TiRuRhAl (F-43m) by r2SCAN → E_f -1.05 eV/atom
PbMn2F8 (No. 121) by r2SCAN+U → absolute local spin moment on Mn including SOC 3.28 Bohr magnetons, net spin moment with SOC 8.00 μB per formula unit
SrFeP (No. 129) by r2SCAN+rVV10 → electron population outside the atomic regions per formula unit 0.03
W2CrIr9 (No. 123) by r2SCAN → shortest W–Ir bond length 2.66 Å, Ir–Ir nearest-neighbor distance 2.72 Å, shortest Cr–Ir bond length 2.73 Å
MnCuAs (copper manganese arsenide) (No. 62) by r2SCAN → 4p orbital population per As atom (occupied states) 4.4, barycentre of the filled part of the As 4p band referenced to the valence band edge Ev -4.48 eV
Hf2Ni3CuIn2 (No. 156) by r2SCAN → Im ε_inter at ħω = 3 eV 16, Im ε_inter at ħω = 5 eV 10
NbNiRuGa (No. 119) by r2SCAN → average imaginary part of the interband relative permittivity (800–2500 nm) 37
Li2TiVO4 (P2/m) by r2SCAN+U → largest spin magnetic moment in an atom-centered sphere 1.93 Bohr magnetons
La2AuInSe5 (No. 36) by r2SCAN+rVV10 → 5d orbital population per La atom (occupied states) 1.8, 4f orbital population per La atom (occupied states) 0.2, barycentre of the filled part of the La 4f band referenced to the valence band edge Ev -1.56 eV, 5d orbital population per Au atom (occupied states) 9.6, barycentre of the filled part of the Au 5d band referenced to the valence band edge Ev -3.72 eV, 5s orbital population per In atom (occupied states) 1.0
Sr2LaMg (P4mm) by r2SCAN → Im ε_inter at ħω = 0.5 eV 38, Im ε_inter at ħω = 0.75 eV 42, Im ε_inter at ħω = 1 eV 40, Im ε_inter at ħω = 1.25 eV 23, Im ε_inter at ħω = 1.5 eV 22, Im ε_inter at ħω = 2 eV 11
NiRuAs6 (C2/m) by r2SCAN → magnitude of the Ru quadrupole coupling constant 21.3 MHz, highest-frequency Ru NQR line 6.26 MHz
Fr2AgAlI6 (No. 225) by r2SCAN+rVV10 → E_f -1.04 eV/atom